Computed values

Sn diffusion along the (10-11)[1-210] symmetric tilt grain boundary in hcp Ru
functional: RPBE
remark: the same calculation in r2SCAN missed its lab check
migration barrier of the pair of substitutional Sn and a vacancy on Ru sites (along [1-210]): 2.05 eV
migration barrier of the pair of substitutional Sn and a vacancy on Ru sites (along [10-1-2]): 2.71 eV